DFT results

At the HSE06 level, S_N-S_N in wurtzite aluminum nitride (space group P6_3mc, hexagonal) (most stable geometry for each charge state) (remark: the pair may not be bound; not checked against measurements) shows a ΔEf (q = +1, EF = E_VBM) at a hydrostatic volume change ΔV/V0 = -1.5% of 534 meV, a ΔEf (q = +1, EF = E_VBM) at a hydrostatic volume change ΔV/V0 = +1.5% of -521 meV, a strain-induced shift in formation energy under -2% in-plane biaxial strain on (001), q = +1, EF = E_VBM of 782 meV, a strain-induced shift in formation energy under +2% in-plane biaxial strain on (001), q = +1, EF = E_VBM of -778 meV, a formation energy at -1% strain under [100] uniaxial stress relative to the unstrained crystal, charge state +1, energetically most favourable orientation, Fermi level at the valence band maximum of 130 meV and a formation energy at +1% strain under [100] uniaxial stress relative to the unstrained crystal, charge state +1, energetically most favourable orientation, Fermi level at the valence band maximum of -138 meV.
At the r2SCAN level, an O atom (bonded to 1 Ga and 3 Zn at 1.85 to 2.29 Å) in amorphous Ga-Zn-O with Ga:Zn = 1:5 (sample 6, generated by quenching, no defect introduced) (remark: such values missed their lab check; a learned potential made the glass) shows a ¹⁷O quadrupolar coupling constant C_Q of 3.31 MHz and a quadrupole asymmetry parameter η of 0.28.